DFT results

At the HSE06 level, Cu3NiO4 [Fmmm] shows a net magnetization of 0.38 μB/atom.
According to LDA, silicon replacing aluminum (Si_Al) (site 1 of 3) in tetragonal In-Al compound InAl5 [P4/mmm, no. 123] (1 out of 20) (remark: doubtful: it includes the strain energy of another functional's geometry) has a substitutional energy of 0.20 eV.
According to rVV10, monoclinic CoC14N2H18O5 [Pm, no. 6] has a largest atomic spin magnetic moment of 2.497 μB.
At the r2SCAN level, trigonal In3Al2GaAs3Sb3 [P31m, no. 157] (remark: doubtful: the gap is so narrow that the bands may be inverted) shows an effective mass of electrons of 0.04 m_0.
According to LDA, cadmium replacing gold (Cd_Au) (7-fold site) in triclinic Au-Sn-Bi compound Au2SnBi2 [P-1, no. 2] (1 out of 12) (remark: doubtful: it includes the strain energy of another functional's geometry) has a substitutional energy of 0.22 eV.
At the PBEsol level, the (010) surface plane of monoclinic tantalum selenide (Ta2Se3) [P21/m, no. 11] (6.7 Å thick film) shows an E_surf of 1.00 J/m².
At the r2SCAN+SOC level, the (11-20) surface plane of hexagonal La2Pd2SiAs [P-6m2, no. 187] (8.6 Å thick film) shows a DOS within ~0.2 eV of EF of 0.691 states/eV per atom.
According to HSE06, a neutral germanium monovacancy (V_Ge) (next to 4 Pt) in trigonal titanium platinum nickel germanide (Ti3Pt2NiGe3) [P3m1, no. 156] (relative to the pure elements, supercell of 36 atoms) (remark: doubtful: it includes the strain energy of another functional's geometry) has an E_f of 4.52 eV.
According to PBEsol, silicon replacing arsenic (Si_As) (5-fold site) in orthorhombic La2Pd4As3Te [C222, no. 21] (1 out of 9) has a substitutional energy of -0.17 eV.
At the PET-OMat-S (machine-learned potential) level, a neutral aluminum-on-lutetium antisite (Al_Lu) in trigonal Lu-Cu-Al compound LuCuAl [P31m, no. 157] (relative to the pure elements, supercell of 27 atoms) shows an E_f of 1.14 eV.
According to HSE06, a 2D form of rhombohedral lithium iridium chloride (Li2IrCl6) [R-3, no. 148] (1-layer) (remark: doubtful) has a calculated E_gap of 1.17 eV.
At the PBEsol level, gadolinium replacing lanthanum (Gd_La) (next to 1 Bi, 2 Ge and 3 Te) in monoclinic La4GeBiTe2 [P2/m, no. 10] (1 out of 16) shows a unit-cell parameter a of 7.799 Å, a b of 4.502 Å, a lattice constant c of 7.844 Å, an average bond length at the dopant site (6 nearest neighbors) of 3.138 Å and a relative change in mean atomic volume of -0.699 %.
According to vdW-DF3-opt1, cubic Zr2C [Fd-3m, no. 227] has a calculated E_gap of 0.00 eV.
At the PBEsol level, trigonal tungsten titanium carbide (WTiC2) [P31m, no. 157] shows a mean atomic volume of 11.0 Å^3/atom.
At the mBEEF level, hexagonal vanadium cobalt silicide (VCoSi) [P-62m, no. 189] shows a DOS within ~0.4 eV of EF of 0.667 states/eV per atom, an electron spin polarization in an energy window around EF of 12.16 % and a largest atomic spin magnetic moment of 0.986 μB.
According to HSE12s, lithium replacing gallium (Li_Ga) in hexagonal molybdenum gallium carbide (Mo2Ga2C) [P63/mmc, no. 194] (1 out of 16) has a DOS within ~0.4 eV of EF of 0.369 states/eV per atom.
According to r2SCAN, tetragonal Hg2SiTe4 [I-42m, no. 121] has an E_form of -0.16 eV atom⁻¹.
According to HSE06, the (100) surface plane of tetragonal silver copper indium sulfide (AgCuIn2S4) [I-42m, no. 121] (8.5 Å thick film) has a VBM depth below vacuum of 6.60 eV.
According to r2SCAN+SOC, a neutral germanium-on-silicon antisite (Ge_Si) in orthorhombic Ba2CuGeSi2 [Fmmm, no. 69] (relative to the pure elements, supercell of 24 atoms) (remark: doubtful: it includes the strain energy of another functional's geometry) has an E_f of -0.19 eV.
At the SCAN level, Cd8S6TeSe [Pm] (remark: doubtful: it includes the strain energy of another functional's geometry) shows an E_form of -0.70 eV atom⁻¹.
According to PBEsol, the (100) surface plane of tetragonal plutonium ruthenium silicide (PuRu2Si2) [I4/mmm, no. 139] (6.1 Å thick film) (remark: doubtful: the result may have an error that comes from the set-up or the analysis) has a largest atomic spin magnetic moment of 5.021 μB.
At the PBEsol level, tetragonal hafnium niobium boride (HfNb5B4) [P4/m, no. 83] shows a mean atomic volume of 12.7 Å^3/atom.
At the r2SCAN+rVV10 level, a neutral nickel-on-gold antisite (Ni_Au) in cubic nickel gold oxide (Ni3AuO) [Pm-3m, no. 221] (relative to the pure elements, supercell of 35 atoms) shows an E_f of 0.79 eV.
At the vdW-DF-cx level, a neutral hydrogen monovacancy (V_H) in tetragonal PH4Br [P4/nmm, no. 129] (relative to the pure elements, supercell of 48 atoms) (remark: doubtful: it includes the strain energy of another functional's geometry) shows an E_f of 1.48 eV.
According to EV93, tetragonal Ba-Au compound BaAu2 [I41/amd, no. 141] has a DOS within ~0.2 eV of EF of 0.394 states/eV per atom.
According to r2SCAN+D3(BJ), a 2D form of rhombohedral GaSF [R3m, no. 160] (4L) has a mean nearest-neighbour (NN) spacing of 1.923 Å, a vertical height h between the lowest and highest atoms of 18.39 Å and an average interlayer distance d of 5.233 Å.
At the PET-MAD-S 1.6 (machine-learned potential) level, a neutral yttrium monovacancy (V_Y) in trigonal Y-Ag-In compound Y3AgIn5 [P31m, no. 157] (relative to the pure elements, supercell of 27 atoms) shows an E_f of 2.74 eV.
According to HSE06, the (100) surface plane of orthorhombic Al5P2AsSb2 [Imm2, no. 44] (8.2 Å thick film) has a mean nearest-neighbour (NN) spacing of 2.422 Å, an extent of the slab's atomic coordinates along the surface normal of 7.140 Å and a minimum atomic pair distance r_min of 2.320 Å.
According to vdW-DF3-opt2, carbon replacing sulfur (C_S) in hexagonal titanium sulfide (TiS) [P63/mmc, no. 194] (1 out of 18) (remark: doubtful: it includes the strain energy of another functional's geometry) has a substitutional energy of 2.73 eV.
At the LDA level, the (110) surface plane of orthorhombic GaAsO4 [C2221, no. 20] (10.0 Å thick film) shows an electron affinity (EA) of 5.29 eV.
At the r2SCAN+D3(BJ) level, the (110) surface plane of L21 TiPd2Sn (9.0 Å thick film) shows a DOS within ~0.2 eV of EF of 0.822 states/eV per atom.
According to r2SCAN+SOC, a neutral zirconium monovacancy (V_Zr) (site 2 of 2) in tetragonal Zr-Pd-In compound Zr3Pd12In [P4/mmm, no. 123] (relative to the pure elements, supercell of 32 atoms) (remark: doubtful: it includes the strain energy of another functional's geometry) has an E_f of 4.99 eV.